DFT results

HfZrN₂ (hafnium zirconium nitride) [P4/mmm, tetragonal], (110)-oriented surface, film 4.6 angstroms in thickness
functional: DFT (LDA)
computed VBM–CBM gap: 0.0 eV

GaIn₄PAs₄ [Imm2, orthorhombic]
functional: SevenNet-0 (machine-learned potential)
formation energy from the elements: -0.2 eV per atom